formula; symmetry; case; theory; result
cubic PtKRbI₆; F-43m, cubic; uniaxially strained by +0.75% along [111]; MACE-MPA-0 (machine-learned potential); volume 42.4 Å³/atom
9R elemental lithium; R-3m, rhombohedral; -; PBEsol; "density of states within about 0.4 eV of the Fermi level 0.473 states/eV per atom; energy relative to the fcc structure 4.65 meV/atom"